* monoclinic benzene (C₆H₆) (P2₁/c, no. 14), at 1 GPa: LDA (remark: doubtful) hole effective mass (harmonic mean over directions) 1.959 m₀
* AgY3As2Te2 (P-4m2): r2SCAN hole effective mass (harmonic mean over directions) 0.951 m₀
* monoclinic KLiMnO₂ (C2/m, no. 12), spins ferromagnetic: PBEsol (remark: doubtful: the gap is so narrow that the bands may be inverted) hole effective mass (harmonic mean over directions) 1.911 m₀
* trigonal KWOsO₆ (P312, no. 149): SCAN hole effective mass (harmonic mean over directions) 1.507 m₀, largest atomic spin magnetic moment 2.102 μB
* tetragonal BaAgPSe₄ (I4̄, no. 82), on the lattice of BaAgPS4: BLYP (remark: doubtful) hole effective mass (harmonic mean over directions) 7.008 m₀
* monoclinic Cd₅Mg₃S₇Te (Cm, no. 8): SG4 hole effective mass (harmonic mean over directions) 0.480 m₀
* Rh4Sb4SeS3 (R3), +3% biaxial strain in the (0001) plane: GLLB-SC hole effective mass (harmonic mean over directions) 0.367 m₀
* tetragonal Hf₂ZrGeO₈ (P4̄2m, no. 111): LDA (remark: doubtful) hole effective mass (harmonic mean over directions) 2.610 m₀